pristine RuAl (110) facet, surface Ru atom (bonded to 6 Al and 4 Ru, and to N of the adsorbate; 0.2 Å above the adsorbate-free surface's top heavy atom) beside reacted SiH(NMe2)3 (split into C6H18N3Si (on Ru) and H (on Ru)), at a coverage of 1.00/nm²
functional: r²SCAN ΔSCF on r²SCAN+rVV10 geometries
remark: its lab check passed, but had no case like this; its calibration, in a metal, may not carry over; other products may be lower
core-level Ru 3d5/2 binding energy (from the Fermi level, calibrated to one measured line): 278.91 eV

intermediate in the aqueous cleavage of the Al-N bond of [Al(OH)3-NH2]⁻ (a cluster model of AlN in an alkali) by H3PO4, 3 further explicit waters, etchant at 1 mol/L, a path on which the metal first binds the new group; at this point: with the bond whole and a new group other than water on the metal
functional: ωB97M-V/SMD//B3LYP-D4
Al-N Wiberg bond order (bond to the leaving group): 0.34
intrinsic atomic orbital charge on the central Al: 1.47 e
intrinsic atomic orbital charge on the leaving N: -0.80 e

amorphous Al2O3 with 7.2 OH/nm², MoO2Cl2 adsorbed on a full inhibitor layer of chlorotrimethylsilane (bound by SiMe3Cl + H* → SiC3H9* + HCl; 2.7 per nm²), slab cell with a surface area of 1.11 nm²
functional: ωB97M-V//r²SCAN+rVV10
remark: not checked against measurements; one patch of a glass that a learned potential made; the slab has a lower form
molecular adsorption energy (negative if bound): -0.63 eV

interstitial H near the interface of h-BN on monolayer MoS2, 3.6 Å into the h-BN from interface 2, bonded to 1 N at charge +1, bonded to 2 B at charge -1, Fermi level at the VBM of monolayer MoS2, against H2 molecules
functional: HSE06+D3(BJ)
remark: one site in one model; includes a wider rearrangement of the stack; not converged with the cell's size; not checked against measurements
formation energy (charge +1): -0.66 eV

the reaction Ru(tmm)(CO)* → Ru(CO)* + tmm* on Ru(0001), tmm: trimethylenemethane
functional: rev-vdW-DF2
remark: this method puts whole depositions too far uphill
reaction energy (each species adsorbed separately): 0.10 eV

oxygen vacancy in amorphous In–Ga–O (In:Ga = 1:2), mean across samples
functional: DD-PBE0
remark: a learned potential made the glass; not checked against measurements
long-range migration barrier from the deepest site (charge +2): 1.60 eV

gas-phase ion-pair process e + H2S2 → SH⁺ + SH⁻ + e, parent molecule: disulfane
functional: r²SCAN-D4//ωB97X-D3(BJ)
remark: not checked against measurements
thermochemical threshold energy at 0 K: 10.79 eV

dissociative electron ionisation of an isolated WSF4 molecule giving neutral WSF3, F⁺ and 2 outgoing electrons
functional: r²SCAN-D4//ωB97X-D3(BJ)
remark: not checked against measurements
thermochemical threshold energy at 0 K: 23.13 eV

amorphous SiO2 with 4.1 OH/nm², band of the antisymmetric C-H stretch of CH3 bonded to Si (4 modes per cell) at the reacting site after the step O-H* + SiMe3Cl → O-SiMe2Cl* + CH4, A_cell = 1.5 nm²
functional: DFT (PBEsol)
remark: not checked against measurements; one small patch, and a learned potential made the glass; the product may have lower forms; rough, from few k-points
infrared intensity (per cell, summed over both in-plane directions): 4.9 km/mol

second transition state in the aqueous oxidation of the Ge-Ge bond of GeHF2-GeH3 (a cluster model of germanium) by peracetic acid, 3 further explicit waters, etchant at 1 mol/L, multistep oxidation; at this point: 2 Ge-O bonds form, Ge-Ge breaks and O-O breaks
functional: B3LYP-D4/C-PCM
Ge-Ge distance (bond to the leaving group): 2.576 Å
magnitude of the imaginary frequency: 474 cm-1
Ge-O distance (forming bond): 3.226 Å
angle between the forming bond and the bond to the leaving group: 107 degrees

a-InGaZnO (In:Ga:Zn = 1:4:1), O atom (bonded to 2 In and 2 Ga; to 1 In and 2 Ga without the defect; 2.21 Å from the defect) at an O vacancy (charge 0; the missing O was bonded to 1 In and 2 Ga; nearest metals Ga at 1.3 Å, Ga at 1.6 Å, In at 2.2 Å, In at 3.4 Å and Ga at 3.4 Å)
functional: LAK on r²SCAN geometries
remark: such values missed their lab check; a learned potential made the glass
quadrupole coupling C_Q of ¹⁷O: -3.47 MHz

TiN(111) with a mixed O/OH termination (O:OH = 2:1) filling all sites of the next N layer, O atom (bonded to Ti of the surface) of reacted N2O (split into N2 (with no bond to the surface) and O (on Ti)), at a coverage of 1.08/nm²
functional: RPBE ΔSCF on r²SCAN+rVV10 geometries
remark: its lab check passed, but had no case like this; an idealized termination; other products may be lower
core-level O 1s binding energy (from the Fermi level, calibrated to one measured line): 529.19 eV

the reaction SiCl3* → SiCl2* + Cl* on Rh(211)
functional: optB88-vdW//rev-vdW-DF2
remark: not checked against measurements
reaction energy (each species adsorbed separately): -1.04 eV

CuAl (100) (space group C2/m), outer planes as cut: Cu/Al/Al/Cu at depths of 0.0/0.9/1.2/1.3 Å, axes: 12.1 × 4.1 × 6.9 Å
functional: RPBE//rev-vdW-DF2
remark: not checked against measurements
surface energy: 1.4 J/m2

Be in place of Hf at the 180° domain wall on (010) in polar orthorhombic (Pca21) Hf0.5Zr0.5O2, with the tetragonal pattern reversed and the polar layers in register, which is locally Pbca, cations ordered in planes that alternate along c, charge -2, defect at (0, 0, 0) of the non-polar parent's cell, one defect per 53 Å² of wall, wall moving with oxygen crossing the cation plane
functional: HSE06 on r²SCAN+rVV10 geometries
remark: not checked against measurements
barrier for the same area of wall without the defect: 0.849 eV

interstitial sulfur just below the silicon-terminated (112) surface of tetragonal MoSi2, 1.2 S atoms/nm², lowest-energy site 2.15–4.3 Å below the surface
functional: rev-vdW-DF2
remark: metastable, as a structure with a displaced host atom lies over 1 eV lower
vibrational frequency of S in the fixed host (lowest of three modes): 277 cm⁻¹
vibrational frequency of S in the fixed host (middle of three modes): 375 cm⁻¹
vibrational frequency of S in the fixed host (highest of three modes): 499 cm⁻¹

magnesia, Ar interstitial (Ar_i)
functional: r²SCAN with HSE06 band edges
remark: the carriers may be the host's own; a lower state may be missing; the host's gap may be too narrow; the carriers probably lie mostly on the host's atoms; the guest may have taken a host atom's site
transition level above valence band (+2/0): 3.17 eV
transition level below conduction band (+2/0): 3.37 eV

SrTiO3(001) (tetragonal phase, TiO2 termination, no adsorbates), etch step *OH + *OH → *O + H2O(g) (H2O forming from OH and a neighbouring OH; once the site has reacted with 2 HBr), A = 1.21 nm² per surface cell
functional: r²SCAN+rVV10
remark: not checked against measurements; a better way to the gas may need less; the initial surface may have a lower form
overall barrier (largest rise from any state to a later one, desorption included): 2.13 eV

HCl adsorbed on Pt(111), with a quarter layer of O in fcc hollows (2×2), coverage 0.94 per nm², intact
functional: r²SCAN+rVV10
remark: not checked against measurements; at best metastable, as a reacted form is lower in r2SCAN+rVV10
adsorption energy (negative if bound): -0.46 eV

process e⁻ + PO(OH)2 → P(OH)2⁻ + O (DEA, gas phase, product anion as loosely associated fragments)
functional: CCSD(T)//ωB97X-D3(BJ)
remark: not checked against measurements; a ground state's spin is unsure
thermochemical threshold energy at 0 K: 4.70 eV

amorphous InGaZnO4 of low density (5.24 g/cm³), O atom (of a hydroxyl; neighbours Zn at 1.95 Å (which has 4 O), Zn at 2.07 Å (4 O), In at 2.35 Å (6 O); H at 0.969 Å; 0.97 Å from the defect) at interstitial H (charge +1; as a hydroxyl; nearest metals Zn at 2.4 Å, Zn at 2.5 Å, In at 2.7 Å, Ga at 3.5 Å and In at 3.6 Å)
functional: DFT (r2SCAN)
remark: not checked against measurements; a learned potential made the glass; without the cell's charged background, about 0.2 eV higher per unit of positive charge; with the core hole its sign may differ
initial-state O 1s binding-energy shift (relative to its element's mean in the defect-free film): 1.33 eV
initial-state O 1s binding-energy shift (relative to the same atom without the defect): 1.92 eV

In-Zn-O in the amorphous phase (In:Zn at. ratio 1:1), O atom (bonded to 3 In and 1 Zn at 1.96 to 2.32 Å), defect-free, melt-quenched sample 3
functional: LAK on r²SCAN geometries
remark: such values missed their lab check; a learned potential made the glass
quadrupole coupling C_Q of ¹⁷O: 2.92 MHz

gas-phase silylation Ir(acac)(cod) + Si2H6 → Ir(SiH3)(cod) + SiH3OC(CH3)(CHC(CH3)(O)), acac: acetylacetonate, cod: 1,5-cyclooctadiene
functional: ωB97X-D3(BJ)
reaction entropy at 298 K and 1 bar: 43.4 J/(mol K)
zero-point contribution to the reaction enthalpy: 0.0 kJ/mol

wurtzite AlN with La on 8.33% of the cation sites, with the dopants filling adjacent basal planes in turn, stress-free, Al44La4N48 cell
functional: DFT (LDA)
remark: not checked against measurements
lattice constant a: 3.152 Å
lattice constant c: 5.066 Å